Simulation summary

Q: What does r²SCAN give for SnP3O9 [P312]?
A: The electron density of states mass is 1.3 m_e, the effective density of conduction states at 300 K is 3.9e+19 per cm³, the distance to the next conduction band is 1.67 eV, the hole density of states mass is 23 m_e, the effective density of valence states at 300 K is 2.8e+21 per cm³ and the distance to the next valence band is 1.36 eV.

Q: What does r²SCAN give for Na2DyPuO6 [R3]?
A: The electron density of states mass is 9.8 m_e, the effective density of conduction states at 300 K is 7.7e+20 per cm³, the distance to the next conduction band of its spin is 0.00 eV, the hole mass is 4.0 m_e, the hole density of states mass is 12 m_e and the effective density of valence states at 300 K is 9.9e+20 per cm³.